Simulation summary

* orthorhombic VNbP2 (Pmc21): PBEsol lowest optical phonon at the zone centre (negative if imaginary) 161.9 cm⁻¹
* trigonal BaMgPd2Cd2 (P-3m1), on the lattice of BaMgPd2Zn2: PBEsol lowest optical phonon at the zone centre (negative if imaginary) 46.22 cm⁻¹
* rhombohedral RbBiIn2I6 (R3): MACE-MPA-0 (machine-learned potential) lowest optical phonon at the zone centre (negative if imaginary) 19.07 cm⁻¹
* orthorhombic HfTiCoNi (Amm2): PBEsol lowest optical phonon at the zone centre (negative if imaginary) 110.6 cm⁻¹
* wolframite InTaO4, -0.5% uniaxial strain along [010]: PBEsol lowest optical phonon at the zone centre (negative if imaginary) 105.3 cm⁻¹, mean electronic relative permittivity 4.955, long-wavelength refractive index (mean over directions) 2.226
* orthorhombic GdBr2I (Cmcm): r²SCAN lowest optical phonon at the zone centre (negative if imaginary) 42.93 cm⁻¹
* monoclinic MgBe2SeS2 (Cc), +2.4% uniaxial strain along [001]: PBEsol lowest optical phonon at the zone centre (negative if imaginary) 87.91 cm⁻¹
* orthorhombic Cs3TaO2S2 (Imm2): PBEsol lowest optical phonon at the zone centre (negative if imaginary) 41.04 cm⁻¹, mean electronic relative permittivity 2.970, long-wavelength refractive index (mean over directions) 1.724
* Lu2HfO5 (C2/c), on the lattice of Lu2TiO5: r²SCAN lowest optical phonon at the zone centre (negative if imaginary) 61.19 cm⁻¹
* MgAu2Al (P4/mmm): PBEsol lowest optical phonon at the zone centre (negative if imaginary) 43.50 cm⁻¹
* cubic La3SnO (Pm-3m), -0.8% biaxial strain in the (001) plane: r²SCAN lowest optical phonon at the zone centre (negative if imaginary) 96.53 cm⁻¹
* NaCaP (F-43m): PBEsol lowest optical phonon at the zone centre (negative if imaginary) 202.8 cm⁻¹, mean electronic relative permittivity 6.080, mean lattice thermal conductivity at 300 K 8.098 W/(m K), mean lattice thermal conductivity at 300 K with a single isotope of each element 8.172 W/(m K), long-wavelength refractive index (mean over directions) 2.466, birefringence (extraordinary less ordinary index) 0.000
* rhombohedral InGa5ScP7 (R3m): PET-MAD-S 1.6 (machine-learned potential) lowest optical phonon at the zone centre (negative if imaginary) 19.89 cm⁻¹
* cubic Sc3FeO (Pm-3m): PET-OMat-S (machine-learned potential) lowest optical phonon at the zone centre (negative if imaginary) 149.1 cm⁻¹
* orthorhombic CSe2 (C2221): r²SCAN lowest optical phonon at the zone centre (negative if imaginary) -42.25 cm⁻¹
* monoclinic BaAgAuF6 (C2): r²SCAN lowest optical phonon at the zone centre (negative if imaginary) 54.90 cm⁻¹
* GeB2ZrS3O3 (P1): PBE0-1/3 lowest optical phonon at the zone centre (negative if imaginary) 69.19 cm⁻¹
* cubic RbTaF3 (Pm-3m), -0.75% biaxial strain in the (001) plane: PBEsol lowest optical phonon at the zone centre (negative if imaginary) 71.84 cm⁻¹
* orthorhombic OsNi5 (Cmmm): HSE06 lowest optical phonon at the zone centre (negative if imaginary) 137.9 cm⁻¹
* tetragonal BaMoO4, +1.5% biaxial strain in the (001) plane: PBEsol lowest optical phonon at the zone centre (negative if imaginary) 77.97 cm⁻¹, mean electronic relative permittivity 3.639, long-wavelength refractive index (mean over directions) 1.908, birefringence (extraordinary less ordinary index) -0.005
* orthorhombic La3In2 (Immm), -3.6% biaxial strain in the (010) plane: PET-OMAD-S (machine-learned potential) lowest optical phonon at the zone centre (negative if imaginary) -34.40 cm⁻¹
* Cd4S2SeTe (I-42m): LDA lowest optical phonon at the zone centre (negative if imaginary) 43.50 cm⁻¹
* orthorhombic Ba2Ta2O7 (Imma): r2SCAN+D3(BJ)-ATM lowest optical phonon at the zone centre (negative if imaginary) -28.24 cm⁻¹, mean electronic relative permittivity 4.544, long-wavelength refractive index (mean over directions) 2.132
* monoclinic Ba2CuAgCd2S5 (Cm), +2.25% biaxial strain in the (001) plane: r²SCAN lowest optical phonon at the zone centre (negative if imaginary) 41.62 cm⁻¹